A nearest-neighbor S_{O}–Sr_{Hf} pair in monoclinic hafnium(IV) oxide (ground-state configuration in each charge state) was studied in r2SCAN meta-GGA (remark: not checked against measurements), where its lowest principal value of the elastic dipole (positive if it expands the crystal) (charge 0) equals 10.9 eV, its middle principal value of the elastic dipole (positive if it expands the crystal) (charge 0) equals 23.8 eV and its highest principal value of the elastic dipole (positive if it expands the crystal) (charge 0) equals 31.4 eV.

Al on Si's site next to a vacancy of C in 4H-SiC in P63mc (in its lowest form at each charge) was studied in HSE06 hybrid DFT (remark: the spin is unsure; not checked against measurements), where its lowest principal value of the elastic dipole (positive if it expands the crystal) (charge -1, Fermi level at the valence band top) equals -11.3 eV, its middle principal value of the elastic dipole (positive if it expands the crystal) (charge -1, Fermi level at the valence band top) equals -3.8 eV and its highest principal value of the elastic dipole (positive if it expands the crystal) (charge -1, Fermi level at the valence band top) equals 18.5 eV.